LiCeTe2 (R-3m) by r2SCAN+rVV10 shifted to the HSE06 gap → refractive index at 589 nm (across c) 2.81, refractive index at 589 nm (along c) 2.70
Ca₃LaNi₈ (#160) by r²SCAN → log moment slope with log volume 10.2, hydrostatic bulk modulus 101 GPa
LaZrSbO₆ (#163), 121Sb Mössbauer resonance by r²SCAN → isomer shift against InSb (Sb) 8.25 mm/s, quadrupole coupling (Sb) -0.77 mm/s, field gradient Vzz (Sb) 1.75 ×10²¹ V/m², field gradient's asymmetry (Sb) 0.00
Ti₂Nb₄Ge₃C₃ (#15) by r²SCAN → field gradient Vzz (Ti) -0.37 ×10²¹ V/m², field gradient's asymmetry (Ti) 0.20, quadrupole coupling size (Ti) 2.19 MHz, highest NQR line (Ti) 0.468 MHz
Co₅ZnGe₃ (#193) by r²SCAN → plasma frequency 3.08 eV, rms Fermi velocity 3.19 ×10⁵ m/s, resistivity times mean free path 21.2 ×10⁻¹⁶ Ω m², lowest plasma frequency 2.83 eV, highest plasma frequency 3.51 eV, resistivity times mean free path along best axis 14.3 ×10⁻¹⁶ Ω m²
LiNdBe₂H₈ (#147) by r²SCAN → electron density of states mass 1.6 m_e, effective density of conduction states at 300 K 5e+19 per cm³, distance to the next conduction band 0.00 eV, hole mass 1.0 m_e, hole density of states mass 3.8 m_e, effective density of valence states at 300 K 1.9e+20 per cm³
LaIrPtGe₂ (#129) by r²SCAN → interband ε2 (0.5 eV) 29, interband ε2 (0.75 eV) 34, interband ε2 (1 eV) 28, interband ε2 (1.25 eV) 28, interband ε2 (1.5 eV) 22, interband ε2 (2 eV) 14
Na₂NiV₂O₄F₆·2H₂O (#14) by HSE06 → sizes of the largest moments within atomic spheres (Ni) 1.72 μB